We ran r²SCAN+rVV10 on the (012) face of germanium difluoride (GeF2) [P212121] and found that its surface energy σ is 0.26 J/m². When Ba4Al6O12(O2) [R3m] is calculated with DD-r²SCANH with spin-orbit coupling, the theoretical energy gap is 6.59 eV. When BaLaAlTiO6 (001) [Pmmm] is calculated with r2SCAN, the surface energy σ is 1.30 J/m². When WFePt2 [Pmmn] is calculated with r2SCAN, the atomic volume is 14.4 Å3/atom. When a V_Te^{0} center in Sr12Ca4BiAs3Te10 [Pm] (tellurium chemical potential at its upper limit) is calculated with r²SCAN+rVV10, the formation energy is 4.04 eV. When La4HfIr3O14 [R-3m] is calculated with r2SCAN, the rigidity modulus is 79 GPa and the E-modulus is 209 GPa. When Zr4CN3 [P63/mmc] is calculated with r2SCAN, the theoretical energy gap is 0.00 eV. When NbMo6S8 [P1] is calculated with PBEsol, the heat of formation is -0.79 eV per atom. When molybdenum borocarbide (Mo2BC) [Cmcm] is calculated with r2SCAN, the theoretical energy gap is 0.00 eV. Experimentally, Mo2BC (Cmcm) has a band gap of 0 eV (a metal, no gap). We ran r²SCAN+rVV10 on Ca2Y2O5 [R-3m] and found that its theoretical energy gap is 4.41 eV. When SrHfZrOs3PtAl2 [Pmmn] is calculated with PBEsol, the heat of formation is -0.58 eV per atom. When MgCdBe2S4 [P21] is calculated with r2SCAN, the heat of formation is -1.19 eV per atom.